Calculated properties

Task: estimate the r²SCAN+rVV10 result for Ba4HfS6 [R-3c].
Answer: electron mass (in the ab plane) 11 m_e and electron mass (along c) 0.58 m_e

Task: estimate the r2SCAN meta-GGA result for F6Na2SbTl [R3].
Answer: electron mass (in the ab plane) 0.77 m_e and electron mass (along c) 0.72 m_e

Q: What does r2SCAN meta-GGA give for CeS5Sr2Zn [Cmc21]?
A: The electron mass (along a) is 13 m_e.

Task: estimate the r2SCAN meta-GGA result for Ac2InO7Sb [Imma].
Answer: electron mass (along b) 0.32 m_e, electron mass (along c) 0.33 m_e and electron mass (along a) 0.33 m_e

Q: What does r2SCAN meta-GGA give for huttonite (O4SiTh)?
A: The electron mass (at 11° from c) is 6.7 m_e, the electron mass (at 11° from the normal to the bc plane) is 7.4 m_e and the electron mass (along b) is 10 m_e.

Task: estimate the r²SCAN+rVV10 result for Cs2Rh3S4 [Fmmm].
Answer: electron mass (along a) 2.1 m_e and electron mass (along b) 3.6 m_e

Q: What does r2SCAN meta-GGA give for AgHg2GaF8 [C2/m]?
A: The electron mass (at 11° from the normal to the ab plane) is 0.44 m_e, the electron mass (along b) is 0.55 m_e and the electron mass (at 11° from a) is 0.61 m_e.

Q: What does r²SCAN+U give for CoO4Zn3 [Pmn21]?
A: The electron mass (along c) is 0.25 m_e, the electron mass (along b) is 0.26 m_e and the electron mass (along a) is 0.26 m_e.

Task: estimate the r²SCAN+rVV10 result for Ba2PrInSe5 [Cmc21].
Answer: electron mass (along a) 0.17 m_e, electron mass (along c) 0.28 m_e and electron mass (along b) 0.50 m_e

Task: estimate the r2SCAN meta-GGA result for Ca3Ge2P4 [P21/c].
Answer: electron mass (at 8° from the normal to the bc plane) 0.36 m_e, electron mass (at 8° from c) 0.63 m_e and electron mass (along b) 1.7 m_e

Q: What does r²SCAN+U give for NiO7P2Zn [P-1]?
A: The electron mass (at 3° from [1−11]) is 38 m_e.

Task: estimate the r2SCAN meta-GGA result for CaPaS6Sc2 [R3].
Answer: electron mass (in the ab plane) 5.2 m_e and electron mass (along c) 5.7 m_e

Q: What does r²SCAN+rVV10 give for C12H16AgBF4N4O2 [P-4]?
A: The electron mass (in the ab plane) is 14 m_e and the electron mass (along c) is 3.7 m_e.

Q: What does r2SCAN meta-GGA give for CuO3V [Cm]?
A: The electron mass (along b) is 1.0 m_e, the electron mass (at 3° from the normal to the bc plane) is 3.0 m_e and the electron mass (at 3° from c) is 9.5 m_e.

Q: What does r2SCAN meta-GGA give for Ga2H6O7Rb2 [Aea2]?
A: The electron mass (along b) is 0.44 m_e, the electron mass (along a) is 0.46 m_e and the electron mass (along c) is 0.46 m_e.

Q: What does r²SCAN+rVV10 give for BCl12Gd6 [R-3]?
A: The electron mass (in the ab plane) is 1.4 m_e and the electron mass (along c) is 2.3 m_e.

Q: What does r2SCAN meta-GGA give for orthorhombic AgSCN [Pnnm]?
A: The electron mass (along c) is 0.50 m_e, the electron mass (along b) is 0.92 m_e and the electron mass (along a) is 1.4 m_e.

Q: What does r²SCAN+U give for Li3O12P3V2 [P21/c]?
A: The electron mass (at 20° from a) is 29 m_e.

Task: estimate the r2SCAN meta-GGA result for Al2H5Mn [I4mm].
Answer: electron mass (in the ab plane) 0.94 m_e and electron mass (along c) 0.99 m_e

Q: What does r2SCAN meta-GGA give for AgKS4Y2 [Cmcm]?
A: The electron mass (along a) is 0.37 m_e, the electron mass (along b) is 1.2 m_e and the electron mass (along c) is 13 m_e.

Q: What does r²SCAN+rVV10 give for FGeN [Cmc21]?
A: The electron mass (along a) is 0.27 m_e, the electron mass (along c) is 0.29 m_e and the electron mass (along b) is 0.75 m_e.

Task: estimate the r²SCAN+rVV10 result for Fr2NbSCl5 [I4mm].
Answer: electron mass (in the ab plane) 1.9 m_e and electron mass (along c) 9.7 m_e

Task: estimate the r2SCAN meta-GGA result for IO5Rb4 [I4].
Answer: electron mass (in the ab plane) 5.8 m_e and electron mass (along c) 2.3 m_e

Task: estimate the r2SCAN meta-GGA result for Ca2S3Sn [P-3m1].
Answer: electron mass (in the ab plane) 0.34 m_e and electron mass (along c) 1.3 m_e

Q: What does r²SCAN+rVV10 give for Ba3GdInS6 [R-3c]?
A: The electron mass (in the ab plane) is 1.7 m_e and the electron mass (along c) is 0.46 m_e.

Task: estimate the r²SCAN+rVV10 result for Ag2HgGeSe3S [Cm].
Answer: electron mass (along b) 0.082 m_e, electron mass (at 16° from the normal to the bc plane) 0.12 m_e and electron mass (at 16° from c) 0.17 m_e

Q: What does r²SCAN+rVV10 give for C12H8Br2N2O2Os [Pc]?
A: The electron mass (along b) is 2.1 m_e and the electron mass (at 9° from [10−1]) is 36 m_e.

Task: estimate the r²SCAN+U+rVV10 result for NiPt(NH3)4(C2O4)2·4H2O [I222].
Answer: electron mass (along a) 13 m_e and electron mass (along b) 23 m_e

Q: What does r2SCAN meta-GGA give for Ca2InAlS5 [Cmc21]?
A: The electron mass (along c) is 0.69 m_e, the electron mass (along a) is 0.87 m_e and the electron mass (along b) is 1.1 m_e.

Task: estimate the r²SCAN+rVV10 result for C10H14MnN4O8 [P-1].
Answer: electron mass (at 16° from the normal to the ab plane) 1.7 m_e, electron mass (at 20° from the normal to the bc plane) 4.4 m_e and electron mass (along b) 7.0 m_e

Task: estimate the r²SCAN+U result for CoCrF5 [Immm].
Answer: electron mass (along a) 1.1 m_e, electron mass (along c) 5.5 m_e and electron mass (along b) 5.8 m_e

Q: What does r²SCAN+rVV10 give for LiInCl2 [Ima2]?
A: The electron mass (along c) is 0.84 m_e, the electron mass (along a) is 1.1 m_e and the electron mass (along b) is 1.4 m_e.